First-principles data

With r²SCAN+SOC, we obtain for the (11-20) face of InGa4As2Sb3 [R3m] (8.5-Å-thick slab) (remark: doubtful: it includes the strain energy of another functional's geometry) a surface energy σ of 0.54 J/m^2.

Calculations on the (110) face of Ti3Ni5 [P4/mmm] (10.8-Å-thick slab) with r2SCAN yield a surface energy σ of 1.99 J/m^2.